{"compound": "tetragonal Ag3Se2", "space_group": "P-421m", "method": "DFT-PBE", "calculated VBM–CBM gap [eV]": 0.00}
{"compound": "tetragonal Sn3CuO4", "space_group": "P4mm", "system": "-2.4% biaxial strain in the (100) plane, other dimensions held", "method": "PBE+D3(BJ)", "calculated VBM–CBM gap [eV]": 0.00}